At the r²SCAN level, the neutral P vacancy in CaCu4P2 in P42/mnm (P-rich limit) shows a formation energy of the unrelaxed defect of 2.48 eV and a net magnetic moment change Δμ of 0.0 μ_B.